First-principles data

compound & symmetry & case & theory & remark & result \\
\hline
amorphous Ga2O3 (a-Ga2O3) & - & O atom (neighbours Ga at 1.81 Å (which has 4 O), Ga at 1.86 Å (5 O), Ga at 2.08 Å (4 O); 2.18 Å from the defect) at an O vacancy (charge 0; the missing O was bonded to 3 Ga; nearest metals Ga at 1.4 Å, Ga at 1.7 Å, Ga at 2.3 Å, Ga at 3.0 Å and Ga at 3.6 Å) & r2SCAN & not checked against measurements; a learned potential made the glass; with the core hole its sign may differ & initial-state contribution to the O 1s binding energy shift from the average over O atoms in the defect-free film -0.13 eV; O 1s binding energy shift in the initial-state approximation, relative to the same atom without the defect 0.43 eV \\
silicon (amorphous, hydrogenated, 10 at.% H, cell formula H12Si108) & - & reaction Si-Si + CH3OH → Si-OCH3 + H-Si of one molecule with one Si-Si bond, one site selected for a low TS, d(Si–Si) = 2.47 Å, neighbors: 4 Si (attacked atom), 4 Si (leaving atom), angles to the bond at the leaving atom = 102°, 104°, 135° & r²SCAN on r²SCAN+rVV10 geometries & barely checked against measurements; a learned potential made the glass; other bonds change too; probably about 0.2 eV too low, to judge by coupled cluster on molecules; the highest of 3 saddles; includes the molecule's move from another atom, where it may react more easily & activation energy relative to the molecule's lowest-energy state next to the bond 0.98 eV \\
gas-phase dissociative ionization e⁻ + P(OH)(OiPr)2 → P(OiPr)2 + OH⁺ + 2 e⁻ & - & - & PBE0-D3(BJ)//ωB97X-D3(BJ) & not checked against measurements & 0 K thermochemical threshold energy 17.25 eV \\
Cl transfer to the surface (Al(CH3)2Cl* → Al(CH3)2* + Cl*) on the Al-terminated Al3Ti(110) slab with a preadsorbed I layer of 6.4 atoms nm⁻² & - & supercell area of 1.4 nm² & r²SCAN+rVV10//rev-vdW-DF2 & the same calculation in rev-vdW-DF2 missed its lab check on clean surfaces' barriers; the layer has a lower arrangement that the search missed; the saddle has no imaginary mode on a rigid slab; the surface itself rearranges; counts from the reactant's rearranged layer; the top may be too high, as its layer is in a higher form than the reactant's & apparent activation energy relative to the gas-phase reactant 0.19 eV \\
o-hafnia & Pca2_1 & Mg_Hf–Ti_Hf center, charge -1, spin 1/2, about C1 symmetry, nucleus: Ti with 7 O at 1.78 to 2.52 Å, part of the defect, 3.53 Å from the atom with the most spin & r²SCAN on HSE06 geometries & this charge is never the stable one; the electron may be partly the host's own & Voronoi atomic spin population ρ -0.001 electrons \\
Ge at the Σ13 (31-40)[0001] symmetric tilt grain boundary in hcp Ru & - & one solute atom per 0.83 nm² & RPBE & only its sign in r2SCAN was checked against measurements; the host has moments that may be an artifact & ΔW_sep per solute atom (Rice-Wang), as-cleaved solute site, negative for embrittlement -0.87 eV \\
cubic platinum dialuminide (PtAl2) & Fm-3m & Fe_Pt defect, element-rich limits at μi = μi(pure element) or where a vacancy formation energy reaches zero, other compounds neglected & RPBE on r²SCAN geometries & not checked against measurements & Fe impurity formation energy in the Pt-rich limit, referenced to bulk Fe 2.63 eV; Fe impurity formation energy in the Al-rich limit, referenced to bulk Fe -0.01 eV \\
2H-molybdenum disulphide & P6_3/mmc & Nb_Mo–O_S center, 2H polytype, at the measured lattice, charge -1, Cs symmetry, local vibrational mode: the 3rd highest of 4 & HSE06 & may lie within the host's longitudinal optical band & ω_harm 493 1/cm \\
α-Al2O3 & R-3c & Tc on Al's site, net spin 1 μB at charge -1 and 0 μB at charge -2 & HSE06 + one-dimensional multiphonon theory & a lower electronic state was found; such values missed their lab check badly, and real capture can be far faster & direct MPE electron capture cross section at room temperature (initial charge -1) 3.1e-18 cm²; direct MPE electron capture cross section at 150 K (initial charge -1) 8.5e-19 cm²; direct MPE electron capture cross section at 450 K (initial charge -1) 5e-18 cm²; Cn (300 K, direct multiphonon capture, defect charge q = -1 before capture) 5.8e-11 cm³/s; apparent activation energy for thermally activated electron capture, from σn(T) near 300 K, capture at charge -1 0.04 eV \\
Si0.5Ge0.5(100)-(2×1) with the dangling bond of every dimer atom saturated by one H & - & Si atom (in SiH3; bonded to 3 H, and to Si of the surface) of the adsorbed product of the step Si-H* + SiH3(NiPr2) → Si-SiH3* + HNiPr2, surface concentration Γ = 0.82 nm⁻² & r²SCAN+rVV10 & one random arrangement of the alloy; the product may have lower forms & Si–H bond length 1.49 Å; length of the Si–Si bond to the surface 2.33 Å; perpendicular height above the outermost heavy atom of the adsorbate-free substrate 2.2 Å \\
reaction MoCp2* + H* → Mo(Cp)* + CpH* on Mo/N-terminated β-Mo2N(001) & - & - & harmonic transition-state theory on optB88-vdW//rev-vdW-DF2 & the same calculation in rev-vdW-DF2 missed its lab check on barriers; a lower path, on which other bonds change too, may exist; only an estimate, as no saddle converged & common logarithm of the rate constant of the back reaction in s⁻¹ per site, at 300 °C and unit coverages -6.5 \\
gaseous WCl5(NHtBu) & - & name: (tert-butylamido)pentachlorotungsten & ωB97X-D3(BJ) & - & ZPVE 3.983 eV \\
Cu interstitial near the SiO2/Si3N4 interface & - & 0.5 Å into the amorphous SiO2 from interface 2, bonded to 2 N + 2 O at charge +2, bonded to 1 N + 1 O + 2 Si at charge -1 & r2SCAN & one site in one model; its depth differs with its charge; the same calculation in HSE06 missed its lab check & disproportionation energy U_eff for 2 D^q → D^(q+1) + D^(q−1), q = +1 2.72 eV \\
Si on Cu's site in amorphous Cu50Zr50 & - & mean over sites & RPBE on r²SCAN geometries & the same calculation in r2SCAN missed its lab check; a learned potential made the glass; only 1 site gave a value; sites were chosen for an easy hop of the host's atom & vacancy-hop activation energy relative to Cu self-diffusion (migration barrier difference minus binding energy) 0.16 eV \\
initially bare NbN(100), after replacing 5.2 N per nm² by O & - & removal of one surface atom as NbO(g), 0.78 nm² cell & r²SCAN+rVV10 & not checked against measurements; an upper bound; the slab may be too thin & ΔE_removal at the most favorable site found, with any ligands drawn from the surface 7.41 eV \\
(101)-oriented alpha-cristobalite SiO2 with 4.9 Q3 Si-OH surface sites per nm² & - & band of the antisymmetric deformation of CH3 bonded to O (6 modes per cell) at the reacting site before the step O-Hf(OMe)3* → O-HfH(OMe)2* + H2C=O (earlier: Hf(OMe)4 monomer binds at O-H and loses OMe as MeOH), 1.6 nm² surface cell & rev-vdW-DF2 & not checked against measurements & infrared band strength per cell for out-of-plane polarisation 8.4 km/mol \\
SiH(N(CH3)2)3(g) + SiH2Cl2(g) → SiCl(N(CH3)2)3(g) + SiH3Cl(g) & - & - & ωB97X-D3(BJ) & - & length of the newly formed Si–Cl bond in the first product 2.09 Å; BO_Mayer(Si–Cl) of the new bond in product 1 1.10; partial atomic charge (Hirshfeld) on Si in product 1 0.44 e; Si–H internuclear separation for the new bond in the second-listed product 1.48 Å; Mayer bond order between the newly bonded Si and H atoms in the second product 0.95; partial atomic charge of silicon in the second product (Hirshfeld method) 0.34 e \\
In-Ga-Zn oxide (amorphous, 1:1:2 metal atomic ratio) & - & O atom (bonded to 2 In and 2 Zn at 1.97 to 2.17 Å), quenched sample no. 7, free of defects & r2SCAN & such values missed their lab check; a learned potential made the glass; the sign means little, as η is near 1 & NQCC C_Q for ¹⁷O -1.54 MHz; asymmetry parameter of the nuclear quadrupole interaction 0.91 \\
β-Si3N4(0001) with 6.0 NH2 and 6.0 NH per nm² & - & band of the scissor of NH2 bonded to Si (4 modes per cell) at the reacting site after the step N-H* + HfI4 → N-HfI3* + HI, 1.5 nm² cell & r²SCAN+rVV10 & such values missed their lab check in r2SCAN+rVV10; the product may have lower forms & intensity-weighted harmonic frequency ΣI_iω_i/ΣI_i 1561 1/cm; harmonic frequency ω of the deuterated analog (D for H) 1168 1/cm \\
fcc Cu Σ5 (310)[001] symmetric tilt GB with C on an interstitial site & - & carbon at an areal density of one atom per 0.20 nm² of interface, tensile loading normal to the interface at 0 K, transverse lattice held constant, 40-site bicrystal with a minimum width of 3.6 Å and interfaces 12 Å apart, strain based on the impurity-free bicrystal's length & r2SCAN & - & most-stretched Cu–Cu bond length at 0% strain 2.71 Å; r_void (largest void, to the closest nucleus) at 0% applied strain 2.1 Å \\
free-standing wurtzite (P6_3mc) AlN(10-10) slab with 6 cation layers & - & 3x2 cell, bare film, La-doped at 1 Al sites, cell area 92 Å², dopants in the central layers & PBEsol on r²SCAN+rVV10 geometries & not checked against measurements & solution energy (taking up rock-salt LaN and giving off wurtzite AlN) 2.692 eV per La; magnitude of the doping-induced change in the vacuum-level step 0.11 eV \\
As dangling bond (backed by three Ga) near the interface of HfO2 on GaAs(110) & - & 1.2 Å into the GaAs from interface 2, the lower (110) face of GaAs against HfO2, total charge 0, reaction: As• + H2O → As-OH + H & r2SCAN & one path at one site in one model; the released atom ends up bonded, not free; an end point may not be fully relaxed; the end is hardly a minimum; more than one step, with one saddle converged; the path dips below its start; only H's modes are counted, with one too many at the saddle; not checked against measurements & change in forward barrier height due to zero-point energy, for hydrogen -0.103 eV; change in forward barrier height due to zero-point energy, deuterated -0.073 eV; ΔZPE‡_rev (H) 0.009 eV; zero-point contribution to the barrier of the back reaction with deuterium 0.006 eV; zero-point energy of the products minus that of the reactants, with hydrogen -0.112 eV; zero-point vibrational energy (ZPVE) correction to the energy of reaction, deuterium case -0.079 eV \\
cassiterite (stannic oxide) & - & Mn_Sn defect, total spin moment of 3 μB in the 0 charge state and 4 μB in the -1 charge state & HISS & the carrier changes its orbital on the way; such barriers missed their lab check, and real ones can be far lower & Marcus barrier for electron capture in charge state 0 0.02 eV; classical barrier for hole capture at charge state -1 (configuration-coordinate diagram) 0.51 eV; Marcus activation energy for hole capture by the defect in charge state -1 0.34 eV \\
diamond-cubic germanium & Fd-3m & Pt_Ge defect & DD-RSH-CAM & an unsure finite-size correction; unreliable, as a larger cell changes the relaxation energy greatly; this method missed its lab check on levels & lattice relaxation energy for hole capture by the -1 charge state 0.13 eV \\